LuAuGe (space group P63mc) (r2SCAN structure) was studied in PBEsol, where its ρ₀λ product along a (constant mean free path approximation) equals 72.3 ×10⁻¹⁶ Ω m², its c-axis ρ₀λ figure of merit in the constant-mean-free-path approximation equals 130 ×10⁻¹⁶ Ω m² and its ρ×λ figure of merit (constant mean free path, from the isotropic average of the conductivity tensor) equals 84.9 ×10⁻¹⁶ Ω m². Within PBEsol, V2P (space group Pnma) (r2SCAN structure, axes b < a < c) is found to have a ρ₀λ product along a (constant mean free path approximation) of 9.77 ×10⁻¹⁶ Ω m², a resistivity–mean free path product for transport along b, constant-λ approximation of 13.2 ×10⁻¹⁶ Ω m², a c-axis ρ₀λ figure of merit in the constant-mean-free-path approximation of 13.2 ×10⁻¹⁶ Ω m² and a ρ×λ figure of merit (constant mean free path, from the isotropic average of the conductivity tensor) of 11.8 ×10⁻¹⁶ Ω m². hexagonal BaZrSe3 (space group P63/mmc) (r2SCAN structure) was studied in r2SCAN+SOC (remark: without dispersion, so weakly bound layers or chains may lie too far apart; its Fermi surface is small, so slight doping could change this greatly; it has a gap, or nearly one, in some functional, so may be no metal), where its ρ₀λ product along a (constant mean free path approximation) equals 1520 ×10⁻¹⁶ Ω m², its c-axis ρ₀λ figure of merit in the constant-mean-free-path approximation equals 4190 ×10⁻¹⁶ Ω m² and its ρ×λ figure of merit (constant mean free path, from the isotropic average of the conductivity tensor) equals 1930 ×10⁻¹⁶ Ω m². Within r²SCAN, Ni3 Ta1 (space group Pmmn, no. 59) (r2SCAN-optimized geometry with lattice parameters a < c < b) is found to have a ρ₀λ product along a (constant mean free path approximation) of 12.0 ×10⁻¹⁶ Ω m², a resistivity–mean free path product for transport along b, constant-λ approximation of 10.1 ×10⁻¹⁶ Ω m², a c-axis ρ₀λ figure of merit in the constant-mean-free-path approximation of 25.0 ×10⁻¹⁶ Ω m² and a ρ×λ figure of merit (constant mean free path, from the isotropic average of the conductivity tensor) of 13.5 ×10⁻¹⁶ Ω m². Within TASK, AlB2-type NbB2 (space group P6/mmm, no. 191) (remark: not checked against measurements) is found to have a ρ₀λ product along a (constant mean free path approximation) of 6.24 ×10⁻¹⁶ Ω m², a c-axis ρ₀λ figure of merit in the constant-mean-free-path approximation of 5.88 ×10⁻¹⁶ Ω m² and a ρλ averaged over directions at constant λ of 6.12 ×10⁻¹⁶ Ω m². Within HSE06, Lu1 Pt1 (space group Pnma, no. 62) (r2SCAN-relaxed structure, b < c < a) is found to have a ρ₀λ product along a (constant mean free path approximation) of 14.9 ×10⁻¹⁶ Ω m², a resistivity–mean free path product for transport along b, constant-λ approximation of 11.5 ×10⁻¹⁶ Ω m², a c-axis ρ₀λ figure of merit in the constant-mean-free-path approximation of 22.6 ×10⁻¹⁶ Ω m² and a ρ×λ figure of merit (constant mean free path, from the isotropic average of the conductivity tensor) of 15.1 ×10⁻¹⁶ Ω m². Ir1 Lu1 Sn1 (space group P-62m, no. 189) (crystal structure from r2SCAN) was studied in PBEsol, where its ρ₀λ product along a (constant mean free path approximation) equals 26.2 ×10⁻¹⁶ Ω m², its c-axis ρ₀λ figure of merit in the constant-mean-free-path approximation equals 9.97 ×10⁻¹⁶ Ω m² and its ρ×λ figure of merit (constant mean free path, from the isotropic average of the conductivity tensor) equals 17.0 ×10⁻¹⁶ Ω m². antiperovskite La3AlN (crystal structure from r2SCAN) was studied in LAK (remark: without dispersion, so weakly bound layers or chains may lie too far apart), where its resistivity–mean free path product, constant-λ approximation equals 25.2 ×10⁻¹⁶ Ω m². L10 PtHg (crystal structure from r2SCAN) was studied in HSE06, where its ρ₀λ product along a (constant mean free path approximation) equals 15.5 ×10⁻¹⁶ Ω m², its c-axis ρ₀λ figure of merit in the constant-mean-free-path approximation equals 8.62 ×10⁻¹⁶ Ω m² and its ρ×λ figure of merit (constant mean free path, from the isotropic average of the conductivity tensor) equals 12.2 ×10⁻¹⁶ Ω m². In2 Pd8 Se1 (space group P4/mmm, no. 123) (crystal structure from r2SCAN) was studied in r²SCAN, where its ρ₀λ product along a (constant mean free path approximation) equals 24.8 ×10⁻¹⁶ Ω m², its c-axis ρ₀λ figure of merit in the constant-mean-free-path approximation equals 39.0 ×10⁻¹⁶ Ω m² and its ρ×λ figure of merit (constant mean free path, from the isotropic average of the conductivity tensor) equals 28.2 ×10⁻¹⁶ Ω m². Within HSE06, B2 PdAl (space group Pm-3m, no. 221) (remark: not checked against measurements) is found to have a resistivity–mean free path product, constant-λ approximation of 8.09 ×10⁻¹⁶ Ω m². Within HSE06, Lu5Ge3C (space group P63/mcm) (r2SCAN structure) is found to have a ρ₀λ product along a (constant mean free path approximation) of 55.8 ×10⁻¹⁶ Ω m², a c-axis ρ₀λ figure of merit in the constant-mean-free-path approximation of 14.7 ×10⁻¹⁶ Ω m² and a ρ×λ figure of merit (constant mean free path, from the isotropic average of the conductivity tensor) of 28.8 ×10⁻¹⁶ Ω m². Y3 Zn11 (space group Immm, no. 71) (relaxed using the r2SCAN functional, a the shortest axis and c the longest) was studied in LAK, where its ρ₀λ product along a (constant mean free path approximation) equals 11.8 ×10⁻¹⁶ Ω m², its resistivity–mean free path product for transport along b, constant-λ approximation equals 21.7 ×10⁻¹⁶ Ω m², its c-axis ρ₀λ figure of merit in the constant-mean-free-path approximation equals 18.9 ×10⁻¹⁶ Ω m² and its ρ×λ figure of merit (constant mean free path, from the isotropic average of the conductivity tensor) equals 16.3 ×10⁻¹⁶ Ω m². L12 ZrIr3 (crystal structure from r2SCAN) was studied in LAK, where its resistivity–mean free path product, constant-λ approximation equals 8.74 ×10⁻¹⁶ Ω m². Cu1 Mg2 (space group Fddd, no. 70) (axes labelled so that c > b > a) was studied in r²SCAN (remark: not checked against measurements), where its ρ₀λ product along a (constant mean free path approximation) equals 12.0 ×10⁻¹⁶ Ω m², its resistivity–mean free path product for transport along b, constant-λ approximation equals 13.9 ×10⁻¹⁶ Ω m², its c-axis ρ₀λ figure of merit in the constant-mean-free-path approximation equals 17.1 ×10⁻¹⁶ Ω m² and its ρλ averaged over directions at constant λ equals 14.1 ×10⁻¹⁶ Ω m². Within r²SCAN, Sn3 Sr5 (space group I4/mcm, no. 140) (crystal structure from r2SCAN) (remark: the structure isn't fully relaxed; its Fermi surface is small, so slight doping could change this greatly) is found to have a ρ₀λ product along a (constant mean free path approximation) of 306 ×10⁻¹⁶ Ω m², a c-axis ρ₀λ figure of merit in the constant-mean-free-path approximation of 541 ×10⁻¹⁶ Ω m² and a ρ×λ figure of merit (constant mean free path, from the isotropic average of the conductivity tensor) of 358 ×10⁻¹⁶ Ω m².